{"compound": "ordered Ba₀.₅Ca₀.₅Mg₂Sb₂", "space_group": "Cmme", "system": "2 + 2 superlattice", "method": "HSE06 hybrid DFT", "formation energy [eV/atom]": -0.76}
{"compound": "CaBiSbO₄", "space_group": "Cm", "system": "1 + 1 superlattice", "method": "DFT (PBEsol)", "formation energy [eV/atom]": -1.84}
{"compound": "AgLaPd₂Al₂", "space_group": "P3̄m1", "method": "DFT (PBEsol)", "formation energy [eV/atom]": -0.67}
{"compound": "CuRuAl₂", "space_group": "P4/mmm", "system": "2 + 2 superlattice", "method": "DFT-LDA", "remark": "doubtful: it includes the strain energy of another functional's geometry", "formation energy [eV/atom]": -0.48}
{"compound": "Ta3Ag", "space_group": "P4/mmm", "method": "DFT-LDA", "formation energy [eV/atom]": 0.17}
{"compound": "Ba2CoGe", "space_group": "R3m", "method": "vdW-DF2", "remark": "doubtful: it includes the strain energy of another functional's geometry", "formation energy [eV/atom]": -0.21}
{"compound": "Ir₂PtNi", "space_group": "I4̄m2", "method": "RPA@r2SCAN", "formation energy [eV/atom]": 0.00}
{"compound": "K2Ga2O2TeS", "space_group": "Pmm2", "system": "2 + 2 superlattice", "method": "SevenNet-0 (machine-learned potential)", "formation energy [eV/atom]": -1.16}
{"compound": "Ta₂Cr₃Co", "space_group": "R3̄m", "method": "MACE-MPA-0 (machine-learned potential)", "formation energy [eV/atom]": -0.13}
{"compound": "TiPtIn", "space_group": "P6₃/mmc", "method": "DFT (PBEsol)", "formation energy [eV/atom]": -0.60}
{"compound": "NaSrSb", "space_group": "F4̄3m", "method": "HSE06 hybrid DFT", "formation energy [eV/atom]": -0.90}
{"compound": "ScTiGa", "space_group": "P4/nmm", "method": "DFT-LDA", "remark": "doubtful: it includes the strain energy of another functional's geometry", "formation energy [eV/atom]": -0.45}
{"compound": "Cu₂Al₃", "space_group": "P3̄m1", "method": "OFR2", "remark": "doubtful: it includes the strain energy of another functional's geometry", "formation energy [eV/atom]": -0.19}
{"compound": "Mn3Ni", "space_group": "P-6m2", "method": "BEEF-vdW", "remark": "doubtful: it includes the strain energy of another functional's geometry", "formation energy [eV/atom]": 0.08}
{"compound": "Sc4Au2ZnAl", "space_group": "R-3m", "method": "DFT (PBEsol)", "formation energy [eV/atom]": -0.61}
{"compound": "ZrMnCoSn", "space_group": "F-43m", "method": "DFT (PBEsol)", "remark": "doubtful: the cells may be in different spin or electronic states, so their differences needn't come from the stated change", "formation energy [eV/atom]": -0.25}
{"compound": "K₂BiSbS₂Te₂", "space_group": "Pm", "system": "3 + 3 superlattice", "method": "r2SCAN meta-GGA", "remark": "doubtful: it includes the strain energy of another functional's geometry", "formation energy [eV/atom]": -0.75}
{"compound": "Hf₂ZrTaW₄Si₄", "space_group": "Aem2", "system": "2 + 2 superlattice", "method": "HSE06 hybrid DFT", "formation energy [eV/atom]": -0.41}
{"compound": "ZrTiAl6", "space_group": "I4mm", "system": "1 + 1 superlattice", "method": "WC", "remark": "doubtful: it includes the strain energy of another functional's geometry", "formation energy [eV/atom]": -0.45}
{"compound": "Au₂In₃", "space_group": "P3̄m1", "method": "optB88-vdW", "remark": "doubtful: it includes the strain energy of another functional's geometry", "formation energy [eV/atom]": -0.10}
{"compound": "CrMnAsP", "space_group": "Pm", "system": "1 + 1 superlattice", "method": "r2SCAN meta-GGA", "remark": "doubtful: it includes the strain energy of another functional's geometry", "formation energy [eV/atom]": -0.33}
{"compound": "Ag₂CuNiIn₄", "space_group": "P6̄m2", "system": "1 + 1 superlattice", "method": "HSE06 hybrid DFT", "formation energy [eV/atom]": 0.03}
{"compound": "CrWNi₆", "space_group": "P4/mmm", "system": "1 + 1 superlattice", "method": "DFT (PBEsol)", "formation energy [eV/atom]": 0.04}
{"compound": "Ca₄Pt₄AlCd", "space_group": "Pmmm", "system": "1 + 1 superlattice", "method": "r2SCAN meta-GGA", "formation energy [eV/atom]": -0.96}
{"compound": "TaMoVCrC₂", "space_group": "Pm", "system": "1 + 1 superlattice", "method": "r2SCAN meta-GGA", "formation energy [eV/atom]": -0.33}
{"compound": "Rb₂MnBr₂Cl₂", "space_group": "Cmm2", "system": "2 + 2 superlattice", "method": "PET-OMat-S (machine-learned potential)", "remark": "not the ground state", "formation energy [eV/atom]": -1.63}
{"compound": "PtInSi", "space_group": "P4/nmm", "method": "r2SCAN-L", "remark": "doubtful: it includes the strain energy of another functional's geometry", "formation energy [eV/atom]": -0.41}
{"compound": "Zr2PtCo3Si2Ge2", "space_group": "Pm", "system": "2 + 2 superlattice", "method": "MS0", "remark": "doubtful: it includes the strain energy of another functional's geometry", "formation energy [eV/atom]": -0.70}
{"compound": "CoSiGe", "space_group": "P4/nbm", "system": "2 + 2 superlattice", "method": "DFT (PBEsol)", "formation energy [eV/atom]": -0.33}
{"compound": "CrNi4", "space_group": "I4/m", "method": "SevenNet-l3i5 (machine-learned potential)", "formation energy [eV/atom]": -0.08}
{"compound": "ordered Ga₀.₅Al₀.₅Se₀.₅S₀.₅", "system": "isolated sheet", "method": "PBEsol+D3(BJ)", "formation energy [eV/atom]": -0.62}
{"compound": "ZrSnSSe₃", "space_group": "Cm", "method": "BEEF-vdW", "remark": "doubtful: it includes the strain energy of another functional's geometry", "formation energy [eV/atom]": -0.80}